Relaxed structures from a DFT study of Ge on P's site at the In core of the 30° Shockley partial in InP (F-43m)

They can include metastable forms and reference structures, such as a clean host or a free molecule. Learned potentials proposed many of the starting structures, and made any amorphous part.

The defect in the dipole's cell (GeIn288P287, charge -1), relaxed in r2SCAN:
576
Lattice="22.3452 -20.4671 0.9988 21.172 20.4671 -0.9253 0 0 16.707" pbc="T T T"
P 13.007 9.789 -0.405
In 27.529 7.216 -0.26
P 27.506 9.777 -0.261
In 15.436 10.63 -0.274
In 29.9 10.659 -0.347
P 17.892 6.387 -0.227
P 25.12 6.373 -0.203
In 20.312 7.226 -0.19
P 20.283 9.782 -0.205
In 22.699 10.627 -0.2
P 15.468 13.19 -0.249
P 22.698 13.185 -0.161
In 17.891 14.043 -0.17
In 25.106 14.034 -0.195
In 25.219 3.819 -0.132
P 17.966 16.6 -0.076
P 25.129 16.592 -0.112
In 20.388 17.471 -0.054
In 15.859 0.44 0.034
In 22.939 0.414 0.023
P 13.522 -0.481 0.139
In 28 -2.974 0.236
In 13.547 -3.038 0.295
P 30.531 -7.228 0.391
P 32.98 -3.743 0.368
In 11.175 -6.573 0.489
In 32.952 -6.32 0.483
P 11.225 -4.053 0.495
P 8.728 -7.264 0.613
In 6.346 -3.004 0.741
In 35.425 -2.933 0.848
P 6.394 -0.439 0.875
In 4.06 0.472 0.996
P 42.965 -0.438 1.101
In 40.569 0.427 1.168
P 4.409 3.006 1.248
P 35.633 -0.41 1.277
In 6.86 3.835 1.307
P 6.924 6.391 1.422
In 35.914 3.89 1.52
P 9.976 -0.638 1.632
P 36 6.44 1.552
In 9.361 7.207 1.618
P 11.893 2.921 1.718
P 33.528 3.085 1.685
In 31.144 7.287 1.699
P 31.113 9.85 1.708
In 11.796 10.674 1.665
In 14.303 3.825 1.844
P 14.244 6.382 1.764
P 28.738 6.393 1.805
P 16.654 9.785 1.825
In 26.318 10.621 1.842
In 28.835 3.837 1.902
P 21.521 6.376 1.905
In 16.669 7.227 1.852
In 23.937 7.22 1.896
P 23.904 9.778 1.884
In 19.076 10.632 1.882
P 19.092 13.19 1.921
P 26.305 13.181 1.877
In 21.507 14.044 1.937
P 31.258 -0.463 1.98
P 19.183 2.975 1.953
P 26.429 2.97 1.958
In 21.598 3.821 1.969
P 21.566 16.603 2.031
In 23.977 17.469 2.002
P 24.173 -0.442 2.108
In 12.245 0.409 2.143
In 19.347 0.426 2.133
In 26.575 0.419 2.072
P 16.946 -0.427 2.184
P 19.53 -17.481 2.3
In 21.934 -16.618 2.251
P 22.011 -14.06 2.336
In 24.424 -13.21 2.342
In 21.995 -6.392 2.339
P 21.928 -3.837 2.262
In 17.101 -2.982 2.3
In 24.342 -2.992 2.27
In 33.514 0.635 2.333
In 17.213 -13.198 2.387
P 24.447 -10.651 2.372
P 17.207 -10.639 2.428
In 19.609 -9.795 2.376
In 26.866 -9.806 2.417
P 19.586 -7.237 2.358
P 26.856 -7.249 2.385
P 14.708 -3.848 2.409
P 29.232 -3.843 2.356
In 31.653 -2.953 2.393
In 14.748 -6.409 2.451
In 29.278 -6.396 2.46
In 9.963 -3.106 2.479
P 31.729 -10.685 2.562
In 12.367 -9.835 2.582
P 12.356 -7.274 2.611
P 34.165 -7.22 2.6
In 7.534 -6.437 2.72
In 36.601 -6.403 2.829
P 7.558 -3.882 2.778
In 7.827 0.43 2.804
P 36.663 -3.848 2.919
In 39.105 -3.006 3.018
P 2.976 -0.437 3.103
P 39.374 -0.459 3.237
In 0.587 0.437 3.163
In 36.981 0.379 3.348
P 8.137 2.931 3.379
P 37.095 2.96 3.573
In 10.594 3.726 3.746
P 10.586 6.31 3.728
In 34.774 7.26 3.661
In 32.379 3.978 3.809
Ge 32.339 6.514 3.798
In 13.002 7.214 3.834
P 13.007 9.786 3.773
In 29.938 10.646 3.832
In 27.571 7.226 3.917
P 27.528 9.788 3.92
In 15.433 10.636 3.903
P 15.457 13.197 3.931
P 30.03 2.934 3.968
P 15.526 2.969 3.97
In 17.954 3.816 4.027
In 25.223 3.824 4.039
P 17.886 6.373 3.952
P 25.152 6.381 3.98
In 20.307 7.221 3.987
P 20.287 9.78 3.971
In 22.704 10.63 3.976
P 22.715 13.192 4.014
In 17.881 14.043 4.011
In 25.127 14.049 3.979
In 30.105 0.375 4.107
P 22.816 2.972 4.064
P 17.944 16.6 4.114
P 25.191 16.613 4.061
In 20.364 17.466 4.127
P 27.716 -0.469 4.197
P 20.583 -0.434 4.207
In 15.66 0.423 4.236
In 22.978 0.422 4.189
P 23.132 -17.472 4.338
In 25.551 -16.61 4.343
In 20.723 -2.986 4.346
In 18.31 -16.627 4.397
P 25.632 -14.053 4.435
In 20.798 -13.211 4.43
P 23.206 -7.246 4.436
In 18.383 -6.388 4.45
P 25.558 -3.854 4.378
P 18.322 -3.834 4.38
In 27.978 -3.003 4.419
P 13.221 -0.437 4.369
P 18.396 -14.064 4.473
In 28.055 -13.207 4.502
P 20.814 -10.65 4.463
P 28.093 -10.646 4.517
In 16.006 -9.787 4.528
In 23.225 -9.803 4.457
P 15.985 -7.234 4.52
In 25.624 -6.406 4.462
P 32.992 -3.733 4.543
In 13.474 -2.99 4.476
P 13.628 -10.646 4.624
In 30.52 -9.795 4.63
P 30.534 -7.224 4.568
In 11.114 -6.367 4.673
In 32.954 -6.312 4.659
P 11.057 -3.769 4.689
P 8.731 -7.258 4.798
In 6.434 -2.998 4.908
In 35.462 -2.976 5.019
P 6.74 -0.437 4.997
In 4.295 0.429 5.137
In 33.602 0.625 5.135
P 42.884 -0.442 5.292
In 40.492 0.431 5.372
P 4.447 2.984 5.413
P 35.858 -0.487 5.482
In 6.885 3.818 5.464
P 6.935 6.381 5.584
In 35.936 3.903 5.678
P 36.008 6.449 5.745
In 9.366 7.208 5.786
In 11.796 10.676 5.84
P 11.841 2.886 5.926
P 33.57 3.059 5.87
P 14.229 6.359 5.945
In 31.137 7.302 5.904
P 31.112 9.86 5.938
In 14.274 3.794 6.032
In 28.824 3.841 6.022
P 28.739 6.398 6.023
In 16.657 7.215 6.026
P 16.65 9.776 5.998
In 26.317 10.615 6.015
P 19.19 2.974 6.127
P 26.421 2.971 6.133
In 21.604 3.821 6.144
P 21.524 6.375 6.079
In 23.939 7.218 6.066
P 23.903 9.776 6.06
In 19.073 10.626 6.056
P 19.095 13.185 6.092
P 26.299 13.173 6.059
In 21.51 14.043 6.107
P 31.463 -0.394 6.179
P 21.574 16.603 6.193
In 23.984 17.478 6.158
P 16.968 -0.437 6.281
P 24.147 -0.445 6.303
In 19.363 0.424 6.268
In 26.539 0.419 6.271
In 21.92 -16.614 6.431
P 21.925 -3.839 6.45
P 19.513 -17.478 6.476
P 22.006 -14.057 6.514
In 24.417 -13.199 6.521
P 24.448 -10.641 6.549
P 19.584 -7.236 6.544
In 21.993 -6.394 6.522
P 14.709 -3.858 6.536
P 29.256 -3.821 6.53
In 17.1 -2.991 6.455
In 24.338 -2.994 6.452
In 17.222 -13.194 6.587
P 17.21 -10.636 6.612
In 19.612 -9.793 6.559
In 26.869 -9.797 6.597
P 26.866 -7.238 6.562
In 14.754 -6.417 6.605
In 29.29 -6.38 6.637
In 31.679 -2.91 6.569
In 12.103 0.4 6.564
P 31.73 -10.686 6.736
In 12.367 -9.841 6.692
P 12.358 -7.281 6.7
P 34.162 -7.219 6.777
In 7.528 -6.452 6.905
In 9.927 -3.104 6.918
In 36.596 -6.404 7.02
P 7.526 -3.901 6.999
P 36.648 -3.849 7.13
In 39.085 -2.991 7.208
P 3.007 -0.426 7.19
In 7.683 0.448 7.231
In 0.611 0.437 7.278
P 39.314 -0.441 7.462
In 36.919 0.458 7.603
P 8.092 2.967 7.581
P 9.932 -0.629 7.743
P 37.101 3.01 7.759
In 34.753 7.268 7.827
In 10.562 3.745 7.942
In 32.373 3.91 7.94
P 10.576 6.324 7.907
P 13.007 9.79 7.948
P 32.342 6.462 7.982
In 12.997 7.218 8.01
In 29.901 10.661 8.02
P 15.555 2.974 8.142
P 30.002 3.005 8.127
P 17.892 6.386 8.126
In 27.533 7.215 8.103
P 20.284 9.782 8.147
P 27.508 9.777 8.104
In 15.436 10.63 8.079
P 15.468 13.19 8.107
In 30.182 0.46 8.207
P 22.81 2.966 8.246
In 17.969 3.835 8.197
In 25.22 3.818 8.217
P 25.125 6.373 8.166
In 20.312 7.226 8.161
In 22.699 10.627 8.151
P 22.699 13.185 8.191
In 17.891 14.043 8.182
In 25.106 14.034 8.155
P 25.13 16.592 8.24
P 27.786 -0.432 8.343
P 17.966 16.6 8.276
In 20.388 17.47 8.298
P 20.533 -0.434 8.394
In 15.859 0.44 8.388
In 22.939 0.414 8.377
P 23.141 -17.474 8.502
In 25.561 -16.612 8.5
In 20.7 -2.987 8.524
P 13.522 -0.481 8.494
In 18.328 -16.618 8.585
P 25.637 -14.056 8.6
In 20.811 -13.205 8.616
P 20.824 -10.646 8.643
In 23.234 -9.796 8.638
P 23.218 -7.239 8.614
In 18.359 -6.395 8.628
In 25.635 -6.392 8.638
P 18.293 -3.836 8.56
P 25.578 -3.836 8.553
In 13.547 -3.038 8.648
In 27.998 -2.975 8.587
P 18.414 -14.059 8.664
In 28.063 -13.22 8.668
P 28.094 -10.655 8.692
In 15.979 -9.804 8.701
P 15.953 -7.243 8.7
P 30.531 -7.228 8.746
P 32.976 -3.742 8.723
P 13.57 -10.636 8.797
In 30.52 -9.799 8.805
In 11.175 -6.573 8.837
In 32.951 -6.319 8.838
P 11.226 -4.053 8.85
P 8.729 -7.263 8.985
In 6.346 -3.004 9.092
In 35.417 -2.924 9.202
P 6.395 -0.439 9.226
In 4.061 0.472 9.348
P 42.966 -0.439 9.455
In 40.57 0.426 9.521
P 35.621 -0.395 9.631
P 4.41 3.006 9.601
In 6.861 3.836 9.659
P 6.926 6.392 9.775
In 35.925 3.886 9.87
P 35.969 6.438 9.908
P 9.976 -0.637 9.986
P 33.519 3.128 10.041
In 9.363 7.209 9.971
In 11.797 10.676 10.018
P 11.892 2.921 10.072
P 14.242 6.382 10.116
In 31.148 7.283 10.063
P 31.123 9.834 10.087
In 14.302 3.825 10.197
In 28.833 3.83 10.239
P 28.757 6.39 10.183
In 16.667 7.227 10.204
P 16.654 9.784 10.178
P 23.898 9.78 10.239
In 19.074 10.633 10.234
In 26.308 10.627 10.194
P 26.3 13.186 10.232
P 31.264 -0.45 10.331
P 19.181 2.973 10.307
P 26.429 2.973 10.312
In 21.596 3.82 10.323
P 21.514 6.375 10.26
In 23.926 7.223 10.251
P 19.092 13.191 10.274
In 21.506 14.045 10.289
In 26.579 0.419 10.424
P 21.566 16.603 10.383
In 23.977 17.47 10.354
P 16.944 -0.43 10.538
P 24.176 -0.44 10.463
In 12.245 0.409 10.497
In 19.345 0.424 10.487
In 21.938 -16.618 10.606
P 21.929 -3.837 10.617
In 24.343 -2.99 10.624
P 19.535 -17.483 10.653
P 22.018 -14.061 10.694
In 24.428 -13.208 10.698
P 24.449 -10.649 10.727
In 19.607 -9.797 10.73
P 19.583 -7.24 10.712
P 26.859 -7.245 10.739
In 21.993 -6.393 10.693
P 29.234 -3.835 10.71
In 17.099 -2.985 10.653
In 31.654 -2.944 10.747
In 33.51 0.666 10.686
In 17.198 -13.198 10.751
P 17.2 -10.641 10.78
In 26.868 -9.803 10.771
In 14.748 -6.413 10.801
In 29.28 -6.391 10.814
P 14.706 -3.852 10.763
In 9.962 -3.104 10.832
P 31.73 -10.684 10.915
In 12.371 -9.83 10.917
P 12.353 -7.275 10.963
P 34.165 -7.218 10.954
In 7.527 -6.425 11.077
P 7.555 -3.873 11.134
In 36.6 -6.397 11.182
In 7.826 0.433 11.156
P 36.66 -3.84 11.272
In 39.106 -3.006 11.371
P 2.978 -0.437 11.456
In 0.588 0.436 11.516
P 39.372 -0.459 11.59
In 36.98 0.377 11.701
P 8.137 2.933 11.732
P 37.1 2.959 11.924
In 34.776 7.262 12.017
In 10.594 3.726 12.099
P 10.586 6.31 12.082
P 32.345 6.516 12.149
P 13.007 9.787 12.126
In 32.386 3.989 12.16
In 13.002 7.214 12.188
In 29.923 10.658 12.185
P 15.524 2.967 12.323
P 30.037 2.973 12.32
P 17.88 6.371 12.305
P 25.144 6.381 12.333
In 20.298 7.222 12.34
In 27.553 7.235 12.271
P 20.281 9.78 12.324
P 27.519 9.794 12.273
In 15.433 10.637 12.256
In 22.696 10.634 12.329
P 15.457 13.198 12.282
In 25.12 14.054 12.333
P 22.815 2.971 12.418
In 17.951 3.815 12.38
In 25.22 3.824 12.392
P 22.711 13.195 12.368
In 17.882 14.043 12.364
P 25.188 16.618 12.415
In 22.977 0.42 12.542
In 30.127 0.396 12.461
P 17.945 16.599 12.466
In 20.365 17.465 12.48
P 20.582 -0.439 12.561
P 27.734 -0.447 12.552
In 15.658 0.422 12.589
P 23.136 -17.474 12.691
In 18.317 -16.629 12.749
In 25.553 -16.609 12.696
P 18.317 -3.843 12.734
P 25.566 -3.844 12.732
In 20.719 -2.991 12.7
P 13.219 -0.439 12.723
P 18.393 -14.066 12.827
P 25.638 -14.053 12.789
In 20.798 -13.21 12.783
P 20.814 -10.649 12.817
In 23.226 -9.8 12.811
P 23.209 -7.242 12.79
In 18.374 -6.399 12.804
In 25.628 -6.399 12.816
In 13.474 -2.992 12.83
In 27.986 -2.988 12.773
In 28.059 -13.205 12.855
P 28.095 -10.643 12.871
In 15.997 -9.807 12.881
P 15.972 -7.252 12.874
P 30.536 -7.22 12.922
P 32.992 -3.727 12.896
P 13.598 -10.659 12.977
In 30.522 -9.792 12.983
In 11.112 -6.367 13.026
In 32.956 -6.308 13.012
P 11.056 -3.771 13.043
P 8.726 -7.252 13.151
In 6.429 -2.989 13.261
In 35.459 -2.966 13.373
P 6.739 -0.43 13.351
In 4.293 0.432 13.491
In 33.598 0.658 13.484
P 42.886 -0.443 13.645
In 40.495 0.429 13.724
P 35.845 -0.471 13.836
P 4.447 2.986 13.768
In 6.885 3.819 13.818
P 6.937 6.382 13.939
In 35.952 3.894 14.033
P 35.979 6.443 14.096
In 9.367 7.208 14.14
P 33.565 3.104 14.218
In 31.139 7.295 14.247
In 11.797 10.676 14.193
P 11.84 2.886 14.279
P 14.228 6.359 14.299
P 31.12 9.843 14.265
In 14.273 3.794 14.386
In 28.821 3.837 14.391
P 21.514 6.374 14.43
P 28.75 6.395 14.353
In 16.655 7.215 14.381
In 23.926 7.22 14.416
P 16.649 9.776 14.351
P 23.896 9.778 14.411
In 19.071 10.626 14.411
In 26.306 10.621 14.369
P 19.094 13.185 14.446
P 26.294 13.179 14.411
P 31.473 -0.378 14.537
P 19.188 2.973 14.48
P 26.419 2.974 14.486
In 21.601 3.82 14.498
In 21.508 14.045 14.462
P 21.573 16.604 14.548
In 23.983 17.48 14.513
P 16.966 -0.44 14.634
In 19.361 0.422 14.621
In 26.541 0.421 14.627
P 24.149 -0.444 14.655
P 19.517 -17.48 14.828
In 21.923 -16.615 14.783
P 21.925 -3.839 14.803
In 17.099 -2.993 14.809
In 24.339 -2.993 14.806
P 22.01 -14.057 14.863
In 17.206 -13.194 14.928
In 24.42 -13.197 14.872
P 24.45 -10.64 14.901
In 19.608 -9.796 14.912
In 26.871 -9.794 14.95
P 19.581 -7.239 14.897
P 26.869 -7.234 14.915
In 21.992 -6.395 14.875
P 14.707 -3.862 14.889
P 29.262 -3.812 14.884
In 31.685 -2.9 14.924
In 12.102 0.401 14.918
P 17.202 -10.638 14.967
In 14.754 -6.42 14.962
In 29.293 -6.373 14.99
P 31.731 -10.685 15.089
In 12.371 -9.836 15.063
P 12.356 -7.282 15.054
P 34.163 -7.218 15.129
In 7.52 -6.441 15.255
P 7.523 -3.893 15.35
In 9.926 -3.103 15.271
In 36.598 -6.403 15.37
P 36.651 -3.849 15.477
P 3.007 -0.424 15.544
In 39.087 -2.992 15.56
In 0.61 0.438 15.632
In 7.682 0.45 15.586
P 39.316 -0.442 15.813
P 8.092 2.969 15.935
In 36.921 0.455 15.958
P 9.932 -0.628 16.097
P 37.102 3.007 16.117
In 34.755 7.267 16.205
In 10.562 3.745 16.296
In 32.375 3.909 16.321
P 10.576 6.324 16.261
P 32.343 6.46 16.293
In 12.997 7.218 16.365
P 15.554 2.974 16.496
P 30.002 3.007 16.49
In 30.183 0.463 16.568
P 22.809 2.966 16.598
In 17.968 3.835 16.551
P 20.533 -0.434 16.746
P 27.787 -0.431 16.698
P 23.14 -17.473 16.856
In 18.329 -16.619 16.935
In 25.56 -16.612 16.854
P 18.293 -3.836 16.913
P 25.579 -3.836 16.906
In 20.7 -2.987 16.877
P 18.411 -14.06 16.998
P 25.636 -14.055 16.953
In 20.809 -13.205 16.959
In 28.063 -13.22 17.022
P 28.094 -10.655 17.044
P 20.823 -10.646 16.993
In 23.233 -9.796 16.989
P 23.218 -7.239 16.966
In 18.359 -6.395 16.983
In 25.635 -6.392 16.991
In 15.978 -9.805 17.064
P 15.953 -7.243 17.056
P 13.57 -10.636 17.16
In 30.519 -9.8 17.158
